Calculated properties

BeTi$_4$B in P4/nbm, #125 was studied in DFT-r2SCAN, where its formation energy equals -0.22 eV per atom.